First-principles data

## wurtzite gallium(III) nitride in P63mc, F_N-Cd_Ga pair, charge 0, spin 1/2, about C1 symmetry, nucleus: F with 2 Ga at 1.96 Å and 1 Cd at 2.36 Å, part of the defect, 2.48 Å from the atom with the most spin
DFT-HSE06 results
remark: this charge is never the stable one; in a test radical the isotropic part was over 25% off the all-electron value
¹⁹F hyperfine A-tensor eigenvalue with the smallest absolute value: 1472 MHz
¹⁹F hyperfine A-tensor eigenvalue with the second-largest absolute value: 1473 MHz
largest-magnitude ¹⁹F HFC tensor principal component: 1735 MHz
core spin-polarization component of the ¹⁹F isotropic HFCC: -23.9 MHz

## the reaction 1/2 [Al(CH3)2Cl]2(g) + 1/4 [CuCl]4(g) → Cu(s) + Al(CH3)Cl2(g) + CH3(g)
rev-vdW-DF2 results
remark: this method missed its lab check, putting depositions too far uphill
reaction energy without zero-point or thermal corrections: 1.29 eV
reaction free energy at 200 °C with each gas at 1 bar: 0.30 eV
reaction free energy at 300 °C with each gas at 1 bar: 0.11 eV
reaction free energy at 400 °C with each gas at 1 bar: -0.07 eV

## Ru(0001), with a quarter layer of O in hcp hollows (2×2), band of the symmetric C-H stretch of CH3 bonded to Pt (2 modes per cell) at the reacting site after the step Pt(MeCp)Me3 → Pt(MeCp)Me2* + Me*, 1.0 nm² cell
r²SCAN+rVV10 results
remark: the product may have lower forms
average interatomic distance in the bonds that stretch: 1.093 angstrom
longitudinal Cartesian force constant between the bonded atoms: 30.2 eV/Å²

## pseudomorphic Si0.5Ge0.5/Si(001), Ge atom (bonded to 2 Si at 2.40 to 2.55 Å and 1 Ge at 2.46 Å; 2.0 Å from the defect's centre; 6.3 Å into the Si0.5Ge0.5 from the interface) at a Ge vacancy (charge 0; 4.9 Å into the Si0.5Ge0.5 from the interface) in a stack
HSE06 ΔSCF results
remark: atoms' shifts narrowly missed their lab check; one small model of the interface
ΔEB(Ge 2p) with respect to the mean EB inside the Si0.5Ge0.5 without the defect: -0.05 eV

## the gas-phase protolysis MoO2(NH2)Br + NH3 → MoO2(NH2)2 + HBr
ωB97X-D3(BJ) results
bond length r(Mo–Br) (reactant 1, reacting bond): 2.41 angstrom
Mayer's bond order for the reacting molybdenum-bromine bond in the first-listed reactant: 0.97
Hirshfeld charge of Mo in the first reactant: 0.88 e
internuclear distance of the reacting H–N bond in the second reactant: 1.01 angstrom
Mayer bond order (MBO) of the reactive H–N bond in the second reactant: 1.00

## Au adatom on Pd(100)
transition-state theory on PBEsol results
remark: the same calculation in r2SCAN+rVV10 missed its lab check on barriers; the prefactor is assumed, and may be tenfold off
adatom-surface atom exchange rate per path at 25 °C: 5e-05 s⁻¹
adatom-surface atom exchange rate per path at 100 °C: 0.11 s⁻¹
adatom-surface atom exchange rate per path at 250 °C: 710 s⁻¹
adatom-surface atom exchange rate per path at 400 °C: 92000 s⁻¹

## Zn adatom on W(110)
r²SCAN+rVV10 results
nearest-neighbor W distance at the lowest-energy site: 2.57 angstrom
perpendicular height over the clean surface's highest atom, in the most favorable site: 1.96 angstrom
QTAIM (Bader) charge at the minimum-energy site: -0.05 e
unsigned Hirshfeld spin moment of the adatom in its ground-state adsorption site: 0.00 Bohr magnetons

## AlTi2C in P63/mmc, vacancy-mediated migration of tin, occupying the Al lattice site, associated with a missing Al atom
RPBE on r²SCAN geometries results
remark: the same calculation in r2SCAN missed its lab check
activation energy of diffusion at a fixed vacancy concentration: 0.68 eV

## amorphous phase of In-Ga-Zn-O with 3:2:1 cation stoichiometry, In atom (bonded to 6 O at 2.09 to 2.30 Å), defect-free, melt-quenched sample 4
r²SCAN with semicore states results
remark: such values missed their lab check, which had only other elements; a learned potential made the glass
QCC C_Q for In-115: -173 MHz

## P-4m2 InAlP2 doped with 1.4×10²¹ cm⁻³ Mg (12.5% of the In sites), non-SOC calculation, ordered alloy host at its undoped r2SCAN lattice constants, periodic neutral impurity array
HSE06 on r²SCAN geometries results
remark: not checked against measurements
Fermi level position below the valence band maximum: 0.285 eV
EC − EF: 2.562 eV

## Cu(P(CH3)3)Cp adsorbed on Al-terminated θ-CuAl2(001) precovered with 3.3 (Cp) per nm², A = 1.83 nm²
rev-vdW-DF2 results
remark: this method missed its lab check on clean surfaces; the search may have missed a lower arrangement of the layer; it binds differently on the clean surface
weakening of adsorption relative to the clean surface (positive if weaker): 1.06 eV

## PtF4 adsorbed on Si-terminated PtSi(011) (axes b < a < c) precovered with 12.7 Pt per nm², A = 1.58 nm²
rev-vdW-DF2 results
remark: the surface itself rearranges; the layer rearranges into a lower form than its reference; an adsorbed state may be short-lived; the layer is metastable
shortest platinum-platinum bond from adsorbate to surface: 2.69 angstrom
shortest F–Pt bond length between adsorbate and surface: 2.16 angstrom
length of the longest Pt-F bond within the adsorbed species: 2.01 angstrom

## amorphous InGaZnO4 cooled from the melt at 3 K/ps, O atom (bonded to 2 In, 1 Ga and 1 Zn; 2.78 Å from the defect) at an O vacancy holding two H (charge 0; as two H on metals; the missing O was bonded to 2 In and 2 Zn; nearest metals In at 2.0 Å, Zn at 2.0 Å, Zn at 2.2 Å, In at 2.7 Å and Ga at 3.3 Å)
HSE06 on r²SCAN geometries results
remark: such values missed their lab check; a learned potential made the glass
oxygen-17 quadrupolar coupling C_Q: -3.08 MHz

## single vanadium adatom on a bare TaC(100) surface
r²SCAN+rVV10 results
nearest-neighbour distance to C at the saddle point for the most facile hop: 2.10 angstrom
height h at the TS of the most favorable hop, above the top atom of the clean surface: 1.78 angstrom
Bader charge at the saddle point for the most favorable hop: 0.59 e
abs(μ_spin) on the adatom (Hirshfeld, easiest-hop saddle): 2.71 Bohr magnetons

## hafnium-doped Ga2O3 in the α (R-3c) phase (Hf on 3.12% of Ga sites, 1.3×10²¹ Hf atoms per cm³), periodic dopants in the neutral charge state, lattice vectors of the r2SCAN-relaxed undoped host, spin-orbit effects omitted
TASK on r²SCAN geometries results
remark: not checked against measurements
band velocity at the Fermi surface normalized to the undoped band's (corrected for the dopant array's band folding): 0.98
fraction of spectral weight remaining in the unfolded band at the Fermi surface (FS): 97 %
projection of the band onto Hf atoms at the Fermi surface: 1.1 %
percentage contribution of the replaced atom to the undoped band at the Fermi level: 1.7 %

## Ge–Si bond oxidation in Ge(SiH3)(OH)2-SiH3 (SiGe model cluster) by aqueous HO2⁻, non-concerted oxidation, 1 mol dm⁻³ etchant, no further explicit water molecules
LC-ωPBE-D3(BJ)/SMD//B3LYP-D4 results
remark: this method missed its lab check; with so few waters the separated reactants lie too high, so the etchant seems too reactive
Gibbs free energy change at 25 °C from the separated reactants to transition state 1 (Si-O bond-forming step): 5.7 kJ mol⁻¹

## reactant complex of the gas-phase reaction Hf(CH3O)(MeCp)2(CH3) + cyclo[OSiH2OSiH2OSiH2] → Hf(OSiH2OSiH2OSiH2OCH3)(MeCp)2(CH3), singlet; second reactant: a molecular model of a siloxane ring of three Si; surface modeled: silica
ωB97X-D3(BJ) results
distance between the Hf and O atoms whose bond is broken in the reaction: 2.16 angstrom
Hf–O Mayer BO (bond cleaved in the reaction): 0.47
distance between the Si and O atoms whose bond is broken in the reaction: 1.73 angstrom
Si–O Mayer BO (bond cleaved in the reaction): 0.80
hafnium–oxygen distance for the bond that the reaction forms: 2.39 angstrom
Hf-O Mayer bond order (bond formed by the reaction): 0.23

## gaseous CoH(cod), name: (1,5-cyclooctadiene)hydridocobalt
B2GP-PLYP-D3(BJ)//ωB97X-D3(BJ) results
remark: not checked against measurements; a ground state's spin is unsure; spin-contaminated; an electronic state is unsure
vertical IP: 6.29 eV
IE_ad (rearranged cation structure): 5.74 eV
EA_adiab: 0.44 eV

## HfZrO4 in Pc, Ta on Hf's site, net spin 0 μB at charge +1 and 1 μB at charge 0
DFT-HSE06 results
ΔQ (+1/0): 1.55 amu^½ Å
maximum ionic displacement between the +1 and 0 charge states: 0.11 angstrom

## 4H-silicon carbide, vanadium-for-silicon substitution, 4H polytype, charge -1, spin 1, on the quasi-cubic site of Si, about C3v symmetry, nucleus: Si with 4 C at 1.85 to 1.91 Å, 3.05 Å from the atom with the most spin, mean of 3 alike
DFT-HSE06 results
remark: the isotropic part lacks core polarization
²⁹Si HFC Axx (principal value of smallest magnitude): -15.5 MHz
²⁹Si principal hyperfine coupling constant (intermediate in magnitude): -15.8 MHz
²⁹Si principal hyperfine coupling constant of largest magnitude: -18.3 MHz

## zincblende zinc(II) sulfide in F-43m, Ga_Zn
DFT-HSE06 results
remark: this charge state isn't settled
nearest-neighbour Ga–S distance, charge state +1: 2.30 angstrom
distance of the Ga atom from the lattice site, charge +1: 0.00 angstrom
nearest-neighbour Ga–S distance, charge state -1: 2.48 angstrom
distance of the Ga atom from the lattice site, charge -1: 1.36 angstrom

## initially bare Mo(110), then modified (added S: 3.6 per nm²), recoil ejection of S from the surface, kick along the outward normal to the S atom, which has 4 S-Mo bonds to the surface and is outermost, 0.84 nm² cell at 0 K, one trajectory after a recoil of 7.057 eV
r²SCAN molecular dynamics results
attractive force drawing S back to the surface after 8.44 fs: 3.88 eV/Å
attractive force drawing S back to the surface after 18.48 fs: 4.03 eV/Å
attractive force drawing S back to the surface after 31.91 fs: 3.01 eV/Å
attractive force drawing S back to the surface after 47.54 fs: 1.20 eV/Å
attractive force drawing S back to the surface after 71.92 fs: 0.61 eV/Å
attractive force drawing S back to the surface after 101.64 fs: 0.21 eV/Å

## the reaction ZrBr4* + Al* → ZrBr3* + AlBr* on Al-terminated D023-ZrAl3(110)
r²SCAN+rVV10//rev-vdW-DF2 results
remark: this method puts whole depositions too far uphill
reaction energy for separately adsorbed reactants and products: 0.74 eV

## amorphous phase of In-Ga-Zn-O with 5:1:6 cation stoichiometry, O atom (bonded to 1 In and 3 Zn; to 2 In and 2 Zn without the defect; 2.75 Å from the defect) at interstitial H (charge -1; as a hydroxyl; nearest metals Zn at 2.2 Å, Zn at 2.4 Å, In at 2.5 Å, Zn at 2.7 Å and In at 2.7 Å)
DFT-r2SCAN results
remark: such values missed their lab check; a learned potential made the glass; it may ionize in a larger cell; metals trap two of the electrons, and in HSE06 such forms are almost never as stable as charge +1
oxygen-17 quadrupolar coupling C_Q: 1.91 MHz
electric-field-gradient (EFG) asymmetry η: 0.39